## TaWMo3P5 [P3m1], v_Mo[0] defect (site 1 of 3), 30-atom cell, from the pure elements
DFT (PBEsol) results
remark: doubtful: it includes the strain energy of another functional's geometry
defect formation energy: 2.44 eV

## AgPb [Pm-3m], C_i[0] defect, 32-atom cell, Ag-rich
LAK results
remark: doubtful: it includes the strain energy of another functional's geometry
defect formation energy: 4.44 eV

## BiInH6 [P4/mmm], Li_i[0] defect, 32-atom cell, from the pure elements
DFT (PBEsol) results
defect formation energy: -1.03 eV

## CuHf2Sb3 [P-4m2], v_Sb[0] defect (8-fold site), 24-atom cell, from the pure elements
DFT (PBE) results
defect formation energy: 3.03 eV

## ordered AlAs0.5Sb0.5 [R3m], v_As[0] defect, 28-atom cell, from the pure elements
revPBE+D3(BJ) results
remark: doubtful: it includes the strain energy of another functional's geometry
defect formation energy: 4.20 eV

## TiSnS2Te2 [P3m1], neutral Te vacancy (next to 3 Ti), 24-atom cell, from the pure elements
PBE+D3(BJ) results
defect formation energy: 2.35 eV

## rhombohedral tungsten disulfide, S_W[0] defect, 36-atom cell, W-rich
r2SCAN+rVV10 results
remark: doubtful: it includes the strain energy of another functional's geometry
defect formation energy: 7.69 eV

## Mg3SSeTe [P3m1], v_Mg[0] defect (next to 1 Se and 3 Te), 54-atom cell, from the pure elements
SCAN results
remark: doubtful: it includes the strain energy of another functional's geometry
defect formation energy: 3.79 eV

## ordered Hf0.75Zr0.25O2 [P-4m2], v_O[0] defect (site 2 of 4), 48-atom cell, from the pure elements
DFT-LDA results
defect formation energy: 6.80 eV

## ScCu2N2Cl [P-6m2], Cl_N[0] defect, 24-atom cell, from the pure elements
DFT (r2SCAN) results
remark: doubtful: it includes the strain energy of another functional's geometry
defect formation energy: -1.94 eV

## Cu2InGaO4 [C2/m], neutral Cu vacancy, 32-atom cell, from the pure elements
DFT (PBEsol) results
defect formation energy: 1.03 eV

## KHgAs [P6_3/mmc], v_K[0] defect, 24-atom cell, from the pure elements
DFT (PBEsol) results
defect formation energy: 2.23 eV

## silver iodide [I-4m2], Li_i[0] defect, under +3% of biaxial strain in the (001) plane, 32-atom cell, Ag-rich
DFT (PBE) results
defect formation energy: -0.29 eV

## HfZrSnSe6 [P3m1], v_Se[0] defect (site 5 of 6), 36-atom cell, from the pure elements
PBE+D3(BJ) results
defect formation energy: 3.45 eV

## HfTi3O8 [Immm], neutral Hf-on-Ti antisite (site 2 of 2), 36-atom cell, from the pure elements
PET-OMat-S (machine-learned potential) results
defect formation energy: -1.33 eV

## MgCd4ZnSe6 [Cm], Mg_i[0] defect, 36-atom cell, from the pure elements
WC results
remark: doubtful: it includes the strain energy of another functional's geometry
defect formation energy: 0.16 eV